With derived from DFT (r2SCAN), we obtain for CsSc3In3(NO2)F20 (space group P-1) (start: r²SCAN) an E<sub>g</sub> (r2SCAN starting point of G0W0) of 3.80 eV.

With derived from DFT (r2SCAN), we obtain for cubic F6 Ge1 Ti1 (space group P2<sub>1</sub>3) (start: r²SCAN) an E<sub>g</sub> (r2SCAN starting point of G0W0) of 3.84 eV.

Calculations on orthorhombic Al1 N1 O4 (space group Pnma) with derived from DFT (r2SCAN) yield an E<sub>g</sub> (r2SCAN starting point of G0W0) of 3.53 eV.

Calculations on triclinic Ba1 Cs1 F22 H6 N1 Si2 (space group P1) with derived from DFT (r2SCAN) yield an E<sub>g</sub> (r2SCAN starting point of G0W0) of 4.71 eV.

Calculations on AlBrF4 (space group P21/c) with derived from DFT (r2SCAN) yield an E<sub>g</sub> (r2SCAN starting point of G0W0) of 2.80 eV.

With derived from DFT (r2SCAN), we obtain for rhombohedral N3 O9 Rh1 (space group R-3c) an E<sub>g</sub> (r2SCAN starting point of G0W0) of 2.04 eV.

Calculations on monoclinic Al2 Cd4 Li5 S12 V1 (space group P2) (start: r²SCAN) with derived from DFT (r2SCAN) yield an E<sub>g</sub> (r2SCAN starting point of G0W0) of 1.00 eV.

Calculations on RbLu(NO3)4 (space group P-421c) (start: r²SCAN) with derived from DFT (r2SCAN) yield an E<sub>g</sub> (r2SCAN starting point of G0W0) of 4.30 eV.

With derived from DFT (r2SCAN), we obtain for rhombohedral As1 Ca1 K8 O24 Re1 Sr1 W4 (space group R3) an E<sub>g</sub> (r2SCAN starting point of G0W0) of 3.02 eV.

Calculations on triclinic H11 N30 Re1 Si18 (space group P1) (start: r²SCAN) with derived from DFT (r2SCAN) yield an E<sub>g</sub> (r2SCAN starting point of G0W0) of 1.16 eV.

With derived from DFT (r2SCAN), we obtain for CsHgF2 (space group P4/nmm) an E<sub>g</sub> (r2SCAN starting point of G0W0) of 1.20 eV.

With derived from DFT (r2SCAN), we obtain for tetragonal In2 Li5 S8 V1 (space group P-42m) an E<sub>g</sub> (r2SCAN starting point of G0W0) of 1.86 eV.

Calculations on orthorhombic K<sub>3</sub>AsS<sub>4</sub> (potassium thioarsenate) (space group Pnma) (start: r²SCAN) with derived from DFT (r2SCAN) yield an E<sub>g</sub> (r2SCAN starting point of G0W0) of 2.58 eV.

Calculations on orthorhombic F6 Hg2 Pb1 (space group Cmce) with derived from DFT (r2SCAN) yield an E<sub>g</sub> (r2SCAN starting point of G0W0) of 1.80 eV.

With derived from DFT (r2SCAN), we obtain for triclinic Hg2 Li2 O4 (space group P-1) an E<sub>g</sub> (r2SCAN starting point of G0W0) of 0.96 eV.

With derived from DFT (r2SCAN), we obtain for monoclinic F18 Ge2 N1 Na1 O1 Ti2 (space group P2<sub>1</sub>) (start: r²SCAN) an E<sub>g</sub> (r2SCAN starting point of G0W0) of 3.87 eV.